{"formula": "amorphous indium gallium zinc oxide with an atomic ratio of In:Ga:Zn = 1:3:2", "case": "O atom (bonded to 2 Ga and 1 Zn; 3.79 Å from the defect) at interstitial H (charge +1; as a hydroxyl; nearest metals Ga at 2.4 Å, Zn at 2.5 Å, Zn at 2.8 Å, Zn at 2.9 Å and Zn at 2.9 Å)", "xc": "r2SCAN meta-GGA", "remark": "not checked against measurements; a learned potential made the glass; without the cell's charged background, about 0.2 eV higher per unit of positive charge; with the core hole its sign may differ", "initial-state O 1s binding-energy shift (relative to its element's mean in the defect-free film) [eV]": 0.72, "initial-state O 1s binding-energy shift (relative to the same atom without the defect) [eV]": 0.19}
{"formula": "amorphous In-Ga-Zn oxide (In:Ga:Zn = 5:1:6)", "case": "O atom (bonded to 1 In and 3 Zn; to 1 In and 2 Zn without the defect; 3.70 Å from the defect) at interstitial H (charge -1; as a hydroxyl; nearest metals Zn at 2.4 Å, Zn at 2.5 Å, In at 2.7 Å, Zn at 2.9 Å and Zn at 3.3 Å)", "xc": "r2SCAN meta-GGA", "remark": "not checked against measurements; a learned potential made the glass; it may ionize in a larger cell; metals trap two of the electrons, and in HSE06 such forms are almost never as stable as charge +1; without the cell's charged background, about 0.2 eV higher per unit of positive charge; with the core hole its sign may differ", "initial-state O 1s binding-energy shift (relative to its element's mean in the defect-free film) [eV]": 0.27, "initial-state O 1s binding-energy shift (relative to the same atom without the defect) [eV]": 0.03}
{"formula": "amorphous Ga2O3", "case": "O atom (bonded to 3 Ga; 3.66 Å from the defect) at interstitial H (charge -1; as H on metal; nearest metals Ga at 1.5 Å, Ga at 2.7 Å, Ga at 2.9 Å, Ga at 3.1 Å and Ga at 3.4 Å)", "xc": "r2SCAN meta-GGA", "remark": "not checked against measurements; a learned potential made the glass; usually not the lowest form at this charge; without the cell's charged background, about 0.2 eV higher per unit of positive charge; with the core hole its sign may differ", "initial-state O 1s binding-energy shift (relative to its element's mean in the defect-free film) [eV]": -0.13, "initial-state O 1s binding-energy shift (relative to the same atom without the defect) [eV]": 0.03}
{"formula": "low-density amorphous InGaZnO4 (4.75 g/cm³)", "case": "O atom (bonded to 1 In and 2 Ga; 3.20 Å from the defect) at an O vacancy (charge 0; the missing O was bonded to 1 In, 2 Ga and 1 Zn; nearest metals Ga at 1.6 Å, In at 2.1 Å, Ga at 2.2 Å, Zn at 2.5 Å and Ga at 2.9 Å)", "xc": "r2SCAN meta-GGA", "remark": "not checked against measurements; a learned potential made the glass; with the core hole its sign may differ", "initial-state O 1s binding-energy shift (relative to its element's mean in the defect-free film) [eV]": -0.41, "initial-state O 1s binding-energy shift (relative to the same atom without the defect) [eV]": -0.36}